Computed values

Crystal	System	Method	Remark	Isotropic ¹³C hyperfine coupling constant [MHz]	Dipolar ¹³C hyperfine coupling constant T (A∥ = a_iso + 2T) [MHz]
cubic diamond (C)	Pd_C defect, charge -2, spin 1, about C3v symmetry, nucleus: C with 4 C at 1.47 to 1.56 Å, 2.66 Å from the atom with the most spin, mean of 3 alike	r²SCAN on HSE06 geometries	in a test radical the isotropic part was over 25% off the all-electron value	-5.97	0.49
4H-CSi	Mo_i defect, 4H polytype, charge +3, spin 3/2, about C3v symmetry, nucleus: C with 4 Si at 1.88 to 2.06 Å and 1 Mo at 2.11 Å, 2.11 Å from the atom with the most spin, mean of 3 alike	r²SCAN on HSE06 geometries	the ground state is unsure; in a test radical the isotropic part was over 25% off the all-electron value	7.59	-3.14